Computed values

nonpolar o-phase (Pbcn) HfO2 (100) film with 6 layers of metal ions and vacuum on both sides, hkl for a 4.9 × 5.7 × 5.2 Å cell, ε_biax = +1.5%, bare / r2SCAN on r2SCAN+rVV10 geometries (remark: not checked against measurements) / surface energy σ (mean of both faces, relative to the equally strained crystal): 1.97 J/m2 / energy relative to the unstrained bulk monoclinic (P21/c) phase: 726.0 meV per cation / parent-crystal energy at the film's strain, referenced to the bulk monoclinic P21/c phase at zero strain: 97.4 meV per cation / abs(E_vac(top face) − E_vac(bottom face)): 0.00 eV